DFT results

PBEsol on HSE06 geometries gives a vacancy of Al in θ-Al2O3 [C2/m] (charge +1, spin 1, on the Al site with 4 O at a mean 1.77 Å, about C1 symmetry) (remark: the state is in doubt) a sum of Al atomic spin populations of -0.01 electrons and a sum of O atomic spin populations of 2.01 electrons.